ordered LaGa0.5Al2.5 (#38), (010) face, film thickness 16.5 Å | N12 | WF: 3.2 eV
SrMg11Ni (C2/m), neutral Mg-on-Ni antisite, 52-atom cell, from the pure elements | r²SCAN+rVV10 (remark: doubtful: it includes the strain energy of another functional's geometry) | ΔEf: -0.1 eV
SrMgNiGa (R3m), Ba substituting for Sr, 1 in 8 | PBEsol | substitutional energy: 0.1 eV
MnFe3Co (Imm2), (100) surface, 4.8 Å film | r2SCAN | computed Eg: 0.0 eV